Computed values

Calculations on trigonal MgPb2S2Se in P-3m1 with HSE06 yield a conduction-band effective mass of 0.27 m₀.
Calculations on hexagonal intermetallic YAuGa in P6_3mc (same cell size and shape as YAuSi) with r²SCAN yield a softest optical mode frequency at q = 0 (negative if unstable) of 68.40 cm-1.
Calculations on InCrO2 in R-3m with GGA-PBEsol yield a volume of 12.6 Å3/atom.
With GGA-PBEsol, we obtain for monoclinic Cd2Pb2S3Te in Cm (uniaxially strained by +1.6% along [010], zero transverse strain) (remark: doubtful: this method may have relaxed the cell to another structure than the given one) a calculated lowest direct band-gap energy E_dir of 0.797 eV.
Calculations on monoclinic Al2B2GaN5 in Cm with HSE06 (remark: without LO-TO splitting) yield a highest-frequency Γ mode without LO–TO splitting of 1028 cm-1.
Calculations on monoclinic intermetallic BaCaNi in P2_1/m (+2% axial strain in the [100] direction) with r²SCAN yield a softest optical mode frequency at q = 0 (negative if unstable) of 45.01 cm-1.
Calculations on 1T-HfSe2 in P-3m1 (-1% uniaxial strain along [0001]) with r2SCAN+rVV10 yield an energy relative to the unstrained structure of 0.330 meV/atom and an applied uniaxial stress (σ > 0 for tension) of -0.390 GPa.
With GGA-PBEsol, we obtain for rhombohedral Mg5SSeTe3 in R3m (+0.8% axial strain in the [0001] direction) (remark: without LO-TO splitting) a highest-frequency Γ mode without LO–TO splitting of 361 cm-1.